a mean-field microkinetic model on optB88-vdW//rev-vdW-DF2 (worse than guessing on published processes) predicts that thermal ALD of PtSi on Si-terminated PtSi(011) (axes b < a < c) from Pt(MeCp)(CH3)3, then Si2H6 (doses: 10 Pa for 2 s then 100 Pa for 10 s, with 5 s purges) (remark: this model missed its lab check; growth from the precursor alone may be false; the model has no sink for the precursor's carbon, so any that stays limits growth; saturation is unsure, as dense layers rebuild the surface; no growth of PtSi, with solid C favoured; that may be false, as this functional puts deposition too far uphill) has a net growth per cycle of platinum at a deposition temperature of 300 °C of 0.0051 atoms/nm², a net growth per cycle of silicon at a deposition temperature of 300 °C of 0.0051 atoms/nm², a net growth per cycle of platinum at a deposition temperature of 400 °C of 0.066 atoms/nm² and a net growth per cycle of silicon at a deposition temperature of 400 °C of 0.066 atoms/nm².